(101) surface of α-cristobalite SiO2 with a single-silanol density of 4.9 nm⁻², etch step (*O)3SiCl + H2O(g) → (*O)3Si(OH) + HCl(g) (H2O replacing Cl), 1.63 nm² cell by HSE06-D3(BJ)//r²SCAN+rVV10 -> calculated Eg of the thin slab before reaction, surface states included 7.70 eV, vacuum-aligned HOMO level of the starting slab -9.13 eV, position of the slab's lowest empty level prior to reaction, with the vacuum level set to zero -1.43 eV, calculated E_gap (thin slab, incl. surface states, TS) 6.43 eV, calculated E_LUMO − E_HOMO of the reacted thin slab (surface states counted, any gas product removed) 7.76 eV, vacuum-referenced energy of the slab's highest occupied state after reaction and desorption of any volatile product -9.22 eV
β-Si3N4(0001) with a mixed termination of 6.0 NH2 nm⁻² and 6.0 NH nm⁻², etch step (*N)2(*NH)Ti(NH2) + HF(g) + H2O(g) → (*N)2(*NH)TiF + H2O(g) + NH3(g) (HF replacing NH2, with H2O as the proton's relay; Ti in place of the reacting Si atom), 1.50 nm² cell by HSE06-D3(BJ)//r²SCAN+rVV10 -> calculated Eg of the thin slab before reaction, surface states included 4.12 eV, vacuum-aligned HOMO level of the starting slab -4.87 eV, position of the slab's lowest empty level prior to reaction, with the vacuum level set to zero -0.75 eV, calculated E_LUMO − E_HOMO of the reacted thin slab (surface states counted, any gas product removed) 4.07 eV, vacuum-referenced energy of the slab's highest occupied state after reaction and desorption of any volatile product -5.10 eV, E_LUMO of the reacted slab (E_vac = 0, any gas product removed) -1.03 eV
bare Ge(100), with buckled dimers (p(2×2)), etch step Br2(g) → 2 Br (each on 1 Ge) (Br2 breaking its Br-Br bond), 1.28 nm² cell by HSE06-D3(BJ)//r²SCAN+rVV10 (remark: its k-points omit Γ, so the gap may be too wide) -> calculated Eg of the thin slab before reaction, surface states included 0.75 eV, vacuum-aligned HOMO level of the starting slab -5.09 eV, position of the slab's lowest empty level prior to reaction, with the vacuum level set to zero -4.34 eV, calculated band gap of the thin slab with adsorbed products, including surface states 0.84 eV
Si(111), with one H on each top Si atom, etch step (*Si)SiH2Cl → *SiCl + SiH2(g) (SiH2 leaving), 1.15 nm² cell by HSE06-D3(BJ)//r²SCAN+rVV10 (remark: its k-points omit Γ, so the gap may be too wide; the saddle covers only part of the step; the saddle may be that of another motion) -> calculated E_gap (thin slab, incl. surface states, TS) 1.70 eV
F-terminated Si0.5Ge0.5(100)-(2×1) with one F per dimer atom, etch step (*Ge)(*GeF)(*Si)SiF + F2(g) → (*Ge)(*GeF)SiF2 + *SiF (F2 breaking the Si-Si back bond), at the Si that starts bonded to F at 1.59, Si at 2.35, Ge at 2.39 and Ge at 2.47 Å, whose 2.35 Å bond breaks, 1.22 nm² cell by HSE06-D3(BJ)//r²SCAN+rVV10 (remark: its k-points omit Γ, so the gap may be too wide; one random arrangement of the alloy) -> calculated Eg of the thin slab before reaction, surface states included 1.82 eV, vacuum-aligned HOMO level of the starting slab -7.38 eV, position of the slab's lowest empty level prior to reaction, with the vacuum level set to zero -5.55 eV, calculated E_LUMO − E_HOMO of the reacted thin slab (surface states counted, any gas product removed) 2.04 eV, vacuum-referenced energy of the slab's highest occupied state after reaction and desorption of any volatile product -7.43 eV, E_LUMO of the reacted slab (E_vac = 0, any gas product removed) -5.39 eV